DFT results

Task: estimate the r2SCAN with independent particles and HSE06's gap result for PaAu3Mg2O6 (C2/m) (gap: HSE06, wavelength: 589, thickness: 500).
Answer: spread of the onset of absorption between polarisations 0.56 eV, absorption coefficient at 589 nm 0.00 per μm, limiting solar efficiency of a film 500 nm thick 4.5 %, electronic permittivity by independent particles 5.62 and Abbe number 12.2